Task: estimate the LC-ωPBE-D3(BJ)/SMD//B3LYP-D4 result for acid hydrolysis of the Ga–As bond in the GaAs cluster model Ga(OH)2(H2O)-AsH2 by aqueous H3O⁺ (4 further explicit waters, etchant at 1 mol/L, hydrolysis) (remark: this method missed its lab check; includes the metal's uptake of water; the metal may hold too few waters).
Answer: relative Gibbs energy of the pre-reactive complex (25 °C, separated reactants as zero) -27.4 kJ mol⁻¹, Gibbs energy of the first transition state relative to the separated reactants (3 H transfers, 25 °C) 34.5 kJ/mol, ΔG(intermediate) vs. separated reactants (bond intact, no new ligand on the metal except H2O, 25 °C) -2.1 kJ mol⁻¹ and Gibbs energy ΔG of the post-reactive complex relative to the reactants at infinite separation (25 °C) -5.0 kJ mol⁻¹

Task: estimate the ωB97M-V/C-PCM//B3LYP-D4 result for the aqueous cleavage of the Si-C bond of Si(OH)3-CH2SiH3 (a cluster model of SiC or SiCO) by F⁻ with NH4⁺ (3 further explicit waters, etchant at 1 mol/L, its parts already together, associative path) (remark: this method missed its lab check).
Answer: relative Gibbs energy of the pre-reactive complex (25 °C, separated reactants as zero) 9.9 kJ mol⁻¹, Gibbs free energy of the first transition state (Si-F bond formation) relative to the separated reactants at 25 °C 46.8 kJ mol⁻¹, ΔG(separated reactants → intermediate adduct) at 25 °C 33.1 kJ mol⁻¹, free energy of the second transition state (Si–C bond breaking and hydrogen transfer) relative to the isolated reactants at 25 °C 133.9 kJ mol⁻¹ and Gibbs energy ΔG of the post-reactive complex relative to the reactants at infinite separation (25 °C) -58.6 kJ mol⁻¹

Task: estimate the LC-ωPBE-D3(BJ)/SMD//B3LYP-D4 result for the aqueous cleavage of the Sn-O bond of Sn(OH)3-OSn(OH)2CH3 (a cluster model of a tin-oxo resist) by HF2⁻ (3 further explicit waters, etchant at 1 mol/L, a path on which the metal first binds the new group) (remark: this method missed its lab check; includes the metal's uptake of water; the metal may hold too few waters; forms with a further bridge, which can be much lower, were left out).
Answer: relative Gibbs energy of the pre-reactive complex (25 °C, separated reactants as zero) -13.2 kJ mol⁻¹, Gibbs free energy of the first transition state (Sn-F bond formation and H transfer) relative to the separated reactants at 25 °C 3.0 kJ mol⁻¹, Gibbs free energy of the intermediate (bond intact, new non-water ligand on the metal) relative to the separated reactants at 25 °C -56.7 kJ mol⁻¹, Gibbs free energy change ΔG on going from the separated reactants to the second TS (Sn–O scission) at 25 °C -17.6 kJ mol⁻¹ and Gibbs energy ΔG of the post-reactive complex relative to the reactants at infinite separation (25 °C) -73.7 kJ mol⁻¹

Q: What does LC-ωPBE-D3(BJ)/SMD//B3LYP-D4 give for the aqueous cleavage of the Si-O bond of Si(OSiH3)3-OH (a cluster model of SiO2) by NH2OH (by its O) (3 further explicit waters, etchant at 1 mol/L, associative path) (remark: this method missed its lab check)?
A: The relative Gibbs energy of the pre-reactive complex (25 °C, separated reactants as zero) is 23.9 kJ mol⁻¹, the Gibbs free energy of the first transition state (Si-O bond formation) relative to the separated reactants at 25 °C is 52.4 kJ mol⁻¹, the G_rel of the 1st intermediate (adduct, T = 25 °C, referenced to separated reactants) is 30.6 kJ mol⁻¹, the ΔG of the second intermediate vs. separated reactants (adduct, 25 °C) is 73.2 kJ mol⁻¹, the ΔG‡ for Si-O bond cleavage via TS3 measured from the separated reactants at 25 °C is 82.7 kJ mol⁻¹ and the Gibbs energy ΔG of the post-reactive complex relative to the reactants at infinite separation (25 °C) is 41.9 kJ mol⁻¹.